First-principles data

Formula  Space group  System  Theory  Remark  Surface energy [J/m²]
Mg3W2Mo3N10  P63/mmc  (10-11) surface  r²SCAN  may be polar  2.94
ReB3  P-6m2  (10-11) surface  PBEsol  -  3.78